Simulation summary

Crystal; Space group; Case; Functional; Remark; Maximum atomic displacement in the host lattice [Å]
Ba3SrFe2O9; P-3m1; neutral Fe vacancy, 45-atom cell; r2SCAN; not the ground state; 0.397
CuGa2Te4; I-42m; neutral H interstitial, 35-atom cell; r2SCAN; -; 0.081
Bi2 Se3; P-1; neutral Cu interstitial defect, 30-atom simulation cell; r2SCAN; -; 0.239
Ac1 Ge1 Mo1 O6; P312; neutral interstitial Mo, 27-atom simulation cell; PBEsol; -; 0.257
spinel CdIn2O4; -; neutral Ti interstitial defect, 28-atom simulation cell; PBEsol; -; 3.031
F1 Ni1 O2; C2221; neutral interstitial O, 32-atom simulation cell; r2SCAN; -; 0.612
double perovskite Ca2AlNbO6; -; neutral interstitial O, 40-atom simulation cell; r2SCAN; -; 0.889
Mg2RuPt9; P4/mmm; neutral B interstitial, 24-atom cell; r2SCAN; -; 0.174
Au2 Mg3 Zn2; Cmmm; neutral H interstitial defect, 28-atom simulation cell; r2SCAN; -; 0.069
Ca1 Ge2 P2; R-3m; neutral interstitial Ge, 35-atom simulation cell; r²SCAN+rVV10; -; 1.357
KCuTe; P63/mmc; neutral He interstitial, 24-atom cell; r2SCAN; -; 0.229
CdZn3Sn2O8; R-3m; neutral Li interstitial, 28-atom cell; r2SCAN; -; 0.424
Ac1 Co1 Ir1 O6; P312; neutral interstitial Ac, 27-atom simulation cell; PBEsol; -; 0.745
Ti2InGa; P4/mmm; neutral O interstitial, 32-atom cell; r2SCAN; -; 0.309
Ca2 Cu1 Ir1 N1; P4/mmm; neutral B interstitial defect, 30-atom simulation cell; r2SCAN; -; 0.568
Pb7S5Se2; P-1; neutral Pb interstitial, 28-atom cell; r2SCAN; -; 1.460